Calculated properties

| crystal | space group | case | theory | remark | result |
|---|---|---|---|---|---|
| CsNa2Bi | Pmmn, orthorhombic | 6 GPa | PET-OMAD-S (machine-learned potential) | doubtful: the result may have an error that comes from the set-up or the analysis | lowest Γ-point phonon frequency excluding acoustic modes (imaginary reported as negative) 83.13 cm⁻¹ |
| TiPtSi | Pnma | - | PBEsol+DMFT | - | max. long-lived d moment (PM state) 0.091 Bohr magnetons; largest instantaneous d-shell moment m_inst 1.631 Bohr magnetons; quasiparticle mass enhancement 1.155 |